First-principles data

Ba-substituted perovskite SrTiO3 (1 Ba on Sr sites per 4 formula units), (001) film clamped to the lattice of LaNiO3, space group Cmm2, pseudocubic axes a ≤ b, single domain at 0 K and fixed strain | LDA (remark: the same calculation in r2SCAN+rVV10 missed its lab check; for one orientation of the dopants; the cell is polar, so this may be a frozen ferroelectric's response; omits the quantum motion that keeps real SrTiO3 non-polar) | average static permittivity ⟨εs⟩: 56.9 | static out-of-plane permittivity: 37.1 | static relative permittivity along the a axis: 61.9 | b-axis static dielectric constant: 71.6 | total (ionic + electronic) dielectric constant in the c direction: 37.1
amorphous In-Ga-Zn oxide (In:Ga:Zn = 1:3:6), Zn atom (bonded to 4 O; 3.78 Å from the defect) at an O vacancy holding two H (charge 0; as two H on metals; the missing O was bonded to 1 Ga and 3 Zn; nearest metals Ga at 1.9 Å, Zn at 2.0 Å, Zn at 2.0 Å, Zn at 2.3 Å and Ga at 3.4 Å) | r2SCAN (remark: such values missed their lab check; a learned potential made the glass; the sign means little, as η is near 1) | nuclear quadrupole coupling constant C_Q of ⁶⁷Zn: 8.5 MHz | quadrupole asymmetry parameter η: 0.99
La on Hf's site in a stack of amorphous HfO2 between TiN(001) electrodes with 5.2 more O per nm², 2.9 Å from the electrode's outer plane at interface 1, at a site bonded to 1 N + 7 O, 8.6×10¹³ per cm² | HSE06 (remark: one site in one model; includes a wider rearrangement of the stack; a hybrid's energy for a metal is a doubtful reference; not checked against measurements) | defect formation energy with EF fixed at the electrode's Fermi level and bulk dhcp La and hcp Hf as reservoirs: -0.01 eV
Ru (0001), bare, reaction Ru(dmbd)(CO)3 → Ru(dmbd)(CO)2* + CO* (Ru(dmbd)(CO)3 = tricarbonyl(2,3-dimethylbutadiene)ruthenium) at a full inhibitor layer of trimethoxy(propyl)silane (bound by Si(nPr)(OMe)3 → SiC6H15O3* + ½ H2; 1.9 per nm²), 1.57 nm² cell, gas at 10 Pa | transition-state theory on rev-vdW-DF2//r²SCAN+rVV10 (remark: not checked against measurements; from a constrained structure, not a true saddle; the inhibitors move aside, over an unknown barrier; the top may be a constrained point on the way into the layer; with estimated vibrations) | log10(k/s⁻¹) from the adsorbed state at 250 °C: -17.6